Calculated properties

[DFT-r2SCAN] low-density amorphous InGaZnO4 (4.75 g/cm³), Ga atom (bonded to 4 O; 3.33 Å from the defect) at an O vacancy (charge 0; the missing O was bonded to 2 In, 1 Ga and 1 Zn; nearest metals Zn at 1.8 Å, Ga at 1.9 Å, In at 2.6 Å, In at 2.6 Å and Ga at 3.3 Å) (remark: not checked against measurements; a learned potential made the glass; with the core hole its sign may differ): initial-state Ga 1s core-level shift (CLS) from the mean Ga binding energy in the defect-free film = -0.21 eV, defect-induced initial-state shift in the Ga 1s binding energy of the same atom = 0.03 eV
[r²SCAN + transition-state theory with r²SCAN vibrations] HfSi in Pnma, stoichiometric crystal (remark: this method missed its lab check on diffusion in compounds; a lower path may exist): activation energy for net-transport (not tracer) diffusion of Hf along the b axis at 300 °C = 5.68 eV, log₁₀(Db / cm² s⁻¹) for net Hf transport at 100 °C (non-tracer) = -76.8, log₁₀(Db / cm² s⁻¹) for net Hf transport at 300 °C (non-tracer) = -50.1, log₁₀(Db / cm² s⁻¹) for net Hf transport at 400 °C (non-tracer) = -42.7, frequency factor D0 of the hafnium net-transport diffusivity (not the tracer value), b-axis direction = 0.7 cm²/s, activation volume for net-transport (non-tracer) diffusion of Hf along the b axis = 1.39 atomic volumes